Simulation summary

formula & case & theory & remark & mean effective coordination number (ECoN) of Ta & average Ta–ligand distance in the first coordination shell [Å] & average Bader effective charge of Ta [e] & mean number of cations bound to NH2 & mean bond length of NH2 [Å] & mean Bader charge of NH2 [e] \\
\hline
polar o-phase (Pca21) ZrO$_{2}$ (001) film with 6 layers of metal ions and vacuum on both sides & polar axis along c, 1×2 supercell, positive face with 2 added OH⁻ and negative face with 2 added H⁺, 1 substitutional Ta on Zr and 1 substitutional N on O per 53 Å² cell, dopants in the outermost cation plane on the negative side & r2SCAN+rVV10 & not checked against measurements & 4.1 & 1.898 & 2.81 & 2 & 2.34 & -0.64 \\